Crystal	Symmetry	System	Theory	Surface energy [J/m2]
Ba2RhZn	P63/mmc, no. 194	(0001) surface plane	r2SCAN+rVV10	0.26
Sc3InO6	Pcca, no. 54	(101) surface plane	DFT-r2SCAN	1.41